Task: estimate the r2SCAN result for La₂Ag₂O₅ (space group C2/m) (P = 4 GPa).
Answer: lowest optical phonon at the zone centre (negative if imaginary) 68.76 cm⁻¹